DFT results

Cr3Ir in Pm-3n, Ag substituting for Ir, 1 in 8 by rMS-RPBEl -> energy of substitution 2.73 eV
YRh4B4 in P42/nmc, S substituting for B, 1 in 16 by DFT-PBEsol -> energy of substitution 0.69 eV
tetragonal V3Cr in P4/mmm, Mn at the Cr position, 1-in-8 replacement by MACE-MPA-0 (machine-learned potential) -> energy of substitution -0.56 eV
tetragonal AgHg2InTe4 in I-42m, Bi at the Te position, 1-in-16 replacement by DFT-r2SCAN -> energy of substitution 1.25 eV
orthorhombic Cu2HgSiS4 in Pmn21, vanadium at the Si position, 1-in-4 replacement by DFT-HSE06 -> energy of substitution -0.38 eV
tetragonal Nb2Ge in I4/mcm, Zr at the Nb position, 1-in-16 replacement by DFT-r2SCAN -> energy of substitution -0.53 eV
tetragonal Sr2RhPt3Si4 in P-4m2, Eu at the Sr position, 1-in-8 replacement by DFT-HSE06 -> energy of substitution -0.31 eV
Cr2B in I4/mcm, Mn substituting for Cr, 1 in 16 by DFT-HSE06 -> energy of substitution 0.89 eV
tetragonal Ga7P2As5 in I-4m2, Te at the As position (site 3 of 3), 1-in-10 replacement by DFT-PBEsol (remark: doubtful) -> energy of substitution 1.11 eV
hexagonal BeLa3AlS7 in P63, Ge at the Al position, 1-in-4 replacement by DFT-r2SCAN -> energy of substitution 3.11 eV
ε-titanium monoxide, La at the Ti position (6-fold site), 1-in-18 replacement by PET-OMat-S (machine-learned potential) -> energy of substitution 2.24 eV
tetragonal SrScPt2In in I-4m2, Mg at the In position, 1-in-5 replacement by MACE-MPA-0 (machine-learned potential) -> energy of substitution -0.13 eV